Computed values

| formula | space group | case | functional | remark | top zone-centre optical mode [cm⁻¹] |
|---|---|---|---|---|---|
| Ag$_2$HIO | Pnma, #62 | - | SevenNet-l3i5 (machine-learned potential) | without LO-TO splitting | 3632 |
| Ruddlesden-Popper barium orthostannate | - | +3% biaxial strain in the (001) plane | PET-OMat-S (machine-learned potential) | without LO-TO splitting | 516 |